Calculated properties

[PBEsol] La2CuAu in Amm2 (remark: without LO-TO splitting): highest Γ-point phonon frequency = 125 1/cm
[SOGGA] MgSnTe2 in R-3m, at 2 GPa: DOS near E_F (about ±0.2 eV) = 0.044 states/eV per atom
[PBEsol] CsKLi2Te2 in P-3m1: lowest zone-center optical phonon frequency (negative if imaginary) = 46.74 1/cm, average high-frequency dielectric constant = 4.633, long-wavelength index of refraction (isotropic average) = 2.152, linear birefringence (e-ray index minus o-ray index) = -0.017
[rVV10] iron metagermanate in Pmma (remark: without LO-TO splitting): highest Γ-point phonon frequency = 689 1/cm
[PET-OMAD-S (machine-learned potential)] HfWGe2Si2 in P4mm: G_Hill = 104.7 GPa, polycrystalline Young's modulus (Hill) = 257.5 GPa, stiffness matrix element C11 = 243.6 GPa, stiffness matrix element C12 = 125.9 GPa, stiffness matrix element C13 = 95.01 GPa, stiffness matrix element C33 = 308.9 GPa
[vdW-DF2] ZrV5O3 in P31m: ΔH_f = -1.36 eV/atom
[LDA] Ca4AsSeSCl in I-4m2: ΔH_f = -2.04 eV/atom
[evGW0@r²SCAN] CsRbGeBr4 in I4mm, (110)-plane biaxial strain: +1%: calculated band gap = 2.46 eV